First-principles data

1. Sb2Te3 (antimony telluride), atomically thin sheet: DFT-LDA ionization potential 5.14 eV
2. S4ScTa in #10, atomically thin sheet, 1 layer: HSE06+D3 ionization potential 6.64 eV
3. ordered Hg0.5Zn0.5Se(100) in #33, 7.2 Å film: r²SCAN ionization potential 5.77 eV
4. MgCoO3 in R-3, (10-11) surface, 8.1 Å film: r²SCAN ionization potential 5.01 eV
5. Al2As3B(100) in #119, 9.4 Å film: r²SCAN ionization potential 5.01 eV
6. Cs3Bi2Cl9 (cesium nonachlorodibismuthate) in #150, (10-11) surface plane, 10.8 Å film: HSE ionization potential 6.87 eV
7. O6SnSrTe(11-20) in #149, 5.3 Å film: SCAN+rVV10 ionization potential 6.45 eV
8. PbTe (lead telluride) in #194, (11-20) surface plane, 13.5 Å film: optB88-vdW ionization potential 4.70 eV [expt.: PbTe (Fm-3m): ionisation energy = 5 eV (photoemission threshold)]
9. P (phosphorus) in #164, atomically thin sheet, 3 layers: TASK ionization potential 5.35 eV
10. Ti2RuNiSb2 in I-42d, (110) surface, 8.5 Å film: HISS ionization potential 4.65 eV
11. O3Sr(100) in #41, 17.6 Å film: HSE ionization potential 5.16 eV
12. Cd2OSe(110) in #122, 7.9 Å film: r2SCAN+D4 ionization potential 5.81 eV
13. CaCd2Cs2S4(010) in #12, 6.3 Å film: r²SCAN (remark: doubtful: the cell's symmetry or starting geometry may have kept it from a lower structure) ionization potential 3.75 eV
14. ordered In0.5Al0.5Se(010) in #2, 15.1 Å film: HISS ionization potential 5.53 eV
15. Ba2Br2HgO2(010) in #12, 6.4 Å film: GGA-PBEsol ionization potential 4.78 eV
16. Mn2O8Sn3(100) in #12, 10.0 Å film: HSE ionization potential 5.77 eV